Calculated properties

| formula | symmetry | case | theory | remark | result |
|---|---|---|---|---|---|
| amorphous In-Ga-Zn-O (In:Ga:Zn = 10:1:1) | - | O atom (bonded to 3 In; 2.47 Å from the defect) at interstitial H (charge +1; as a hydroxyl; nearest metals In at 2.5 Å, In at 2.6 Å, In at 2.6 Å, In at 2.9 Å and In at 3.1 Å) | DFT (r2SCAN) | not checked against measurements; a learned potential made the glass; without the cell's charged background, about 0.2 eV higher per unit of positive charge; with the core hole its sign may differ | initial-state ΔBE(O 1s) vs. the O mean in the defect-free film 0.07 eV; initial-state O 1s core-level shift (CLS) from the same atom's binding energy in the pristine structure 0.07 eV |
| sandwich of non-crystalline HfO2 between TiN(001) slabs (oxygen content raised by 5.2 atoms per nm²) | - | O atom (bonded to 5 Ti at 2.05 to 2.23 Å; 0.1 Å from the defect's centre; in the electrode's outer plane) at an N vacancy (in the electrode's outer plane) in a stack | LAK ΔSCF on r²SCAN geometries | atoms' shifts narrowly missed their lab check; one small model of the interface; the stack has a lower, rebuilt form; atoms move off their sites; the oxide's binding energies are probably too high | binding energy of the oxygen 1s core level from the Fermi energy, calibrated using one experimental line 530.80 eV |
| the reactant complex of the gas-phase ligand exchange RhF6 + BH3 → RhHF5 + BH2F | - | quartet | r²SCAN-D4//ωB97X-D3(BJ) | not checked against measurements | enthalpy relative to the separated reactants at 298 K -149.8 kJ mol⁻¹ |
| gas-phase ion-pair formation e⁻ + TaF5(thf) → TaF5⁻ + THF⁺ + e⁻ | - | thf: tetrahydrofuran | ωB97M-V//ωB97X-D3(BJ) | not checked against measurements | thermochemical threshold Eth(0 K) 9.36 eV |
| SiO2/4H-SiC structure (polar faces) after nitridation | - | Si atom (bonded to 1 H at 1.46 Å and 3 O at 1.61 to 1.64 Å; bonded to the added H; 5.1 Å into the amorphous SiO2 from the interface at the Si face (0001) of 4H-SiC) at interstitial H (charge -1; 5.3 Å into the amorphous SiO2 from the interface at the Si face (0001) of 4H-SiC) in a stack | HSE06 ΔSCF | atoms' shifts narrowly missed their lab check; one small model of the interface; atoms move off their sites; the frozen core made Si's shifts 12% too large in test molecules; includes this model's interface dipole | Si 2p core-level shift relative to the mean binding energy inside defect-free 4H-SiC 0.96 eV |
| scandium-doped wurtzite AlN (27.1% of cation sites) | - | stress-free, one quasi-random Al35Sc13N48 cell | hybrid DFT (HSE06) | this method missed its lab check | calculated VBM–CBM gap (counting any defect levels) 4.81 eV |
| bare (110)-oriented tungsten surface | - | O atom (bonded to H and C, and to W of the surface) of intact adsorbed HCOOH, coverage 0.88 per nm² | r²SCAN on r²SCAN+rVV10 geometries | - | initial-state Bader charge of O (no core hole) -1.21 e; final-state partial charge on O from Bader analysis, including the charge of the core hole -0.82 e; screening electrons gained by the adsorbate with the core hole (Bader count, which overstates charge transfer) 0.54 |
| gas-phase reaction Ta(OEt)5 + H2O → Ta(OH)(OEt)4 + EtOH | - | - | transition-state theory on PBE0-D3(BJ) | not checked against measurements; the saddle lies below the separated products; the reactants first form a complex; the barrier from the reactants' complex may be much higher | log10(k_obs/s⁻¹) under pseudo-first-order conditions, 100 Pa co-reactant, 200 °C 3.2; log10(k_obs/s⁻¹) under pseudo-first-order conditions, 100 Pa co-reactant, 300 °C 3.0; log10(k_obs/s⁻¹) under pseudo-first-order conditions, 100 Pa co-reactant, 400 °C 2.8 |
| zinc-blende GaP | F-43m | interstitial Ru | hybrid DFT (HSE06) | - | nearest-neighbour distance dNN of Ru (neighbour: Ga), charge +2 2.54 Å; nearest-neighbour distance dNN of Ru (neighbour: Ga), charge +1 2.50 Å; nearest-neighbour distance dNN of Ru (neighbour: Ga), charge 0 2.48 Å; nearest-neighbour distance dNN of Ru (neighbour: P), charge -2 2.36 Å |
| Ru(0001) surface, no adsorbates or surface termination groups | - | reaction MoCl4* → MoCl3* + Cl* (further dissociation; following MoCl5 → MoCl4* + Cl*; the grafted Mo is bonded to one Ru of the surface), 1.01 nm² cell | r²SCAN+rVV10 | - | q_Bader of the reacting Ru atom at the TS -0.04 e; q_Bader of the reacting Mo atom at the TS 1.15 e; q_Bader of the reacting Cl atom at the TS -0.53 e |
| CH3CHCH2 adsorbed on the Co/Si termination of CoSi(100) | - | - | detailed balance with unit sticking on optB88-vdW//rev-vdW-DF2 | the same calculation in rev-vdW-DF2 missed its lab check on binding energies | log10 k_des(200 °C) in s⁻¹ 4.4; log10 k_des(300 °C) in s⁻¹ 6.6; log10 k_des(400 °C) in s⁻¹ 8.1 |
| the intermediate in the aqueous cleavage of the Ga-P bond of Ga(OH)2(H2O)-PH2 (a cluster model of GaP) by acid hydrolysis with H3O⁺ | - | 6 further explicit waters, etchant at 1 mol/L, hydrolysis; at this point: with the bond whole and no new group other than water on the metal | B3LYP-D4/C-PCM | - | Ga-P bond distance (bond to the leaving group) 2.712 Å |